crystal & system & functional & remark & result \\
\hline
amorphous phase of In-Ga-Zn-O with 2:1:3 cation stoichiometry & O atom (bonded to 2 In and 2 Zn; 3.47 Å from the defect) at interstitial H (charge +1; as a hydroxyl; nearest metals Zn at 2.4 Å, Zn at 2.5 Å, Zn at 2.6 Å, Ga at 2.9 Å and Zn at 3.2 Å) & r²SCAN & such values missed their lab check; a learned potential made the glass; includes a lasting rearrangement of the glass; the sign means little, as η is near 1 & ¹⁷O quadrupolar coupling constant C_Q -2.29 MHz; quadrupolar asymmetry 0.94 \\
amorphous In-Ga-Zn oxide (In:Ga:Zn = 10:1:1) & O atom (bonded to 2 In and 1 Ga at 1.82 to 2.14 Å), defect-free, quenched sample 7 & r²SCAN with semicore states & such values missed their lab check; a learned potential made the glass & ¹⁷O quadrupolar coupling constant C_Q -5.12 MHz \\